According to r²SCAN, Sr2IrSn8 [P4/mmm] has an unsigned quadrupole coupling constant (QCC) of Ir of 55.3 MHz and a frequency of the uppermost Ir NQR line of 27.6 MHz. At the r²SCAN level, SrMg2Au2 [I4/mmm] shows a ηQ(Au) of 0.00, an unsigned quadrupole coupling constant (QCC) of Au of 225 MHz and a frequency of the uppermost Au NQR line of 112 MHz. According to r²SCAN, AuBa₅Ni [C2/c, #15] has a gold electric field gradient (Vzz) of -31.0 ×10²¹ V/m², a ηQ(Au) of 0.17, an unsigned quadrupole coupling constant (QCC) of Au of 410 MHz and a frequency of the uppermost Au NQR line of 206 MHz. According to HSE06, a N_O-Sr_Zr pair in baddeleyite (O₂Zr) (remark: N_O–Sr_Zr(0) is lower with its parts further apart; the host may rearrange around Sr_Zr(0)) has a binding energy for neutral pair from neutral constituents (> 0 is attractive) of 2.69 eV. At the r²SCAN level, the 193Ir Mössbauer spectrum of Ga₃Ir₂Ti₃ [P6̄2m, #189] shows a ΔEQ(Ir) of 1.52 mm/s, an iridium electric field gradient (Vzz) of 9.87 ×10²¹ V/m² and a ηQ(Ir) of 0.00. At the r²SCAN level, AuBa₂Ga₇ [P4̄m2, #115] shows an unsigned quadrupole coupling constant (QCC) of Au of 120 MHz and a frequency of the uppermost Au NQR line of 59.8 MHz. At the r2SCAN+U shifted to the HSE06 gap level, CeF₈Na₂Y [I4̄m2, #119] shows a refractive index perpendicular to the c axis at 589 nm of 1.45 and a n (E ∥ c, λ = 589 nm) of 1.46. According to r2SCAN with HSE06 band edges, the point defect Al_Sc in B-type O₃Sc₂ [C2/m, #12] (site 4i at 0.47 0 0.18, in the growth that favours it most) has a formation energy (charge +1, Fermi level at VBM) of 0.19 eV and a formation energy (charge 0, Fermi level at VBM) of 0.88 eV.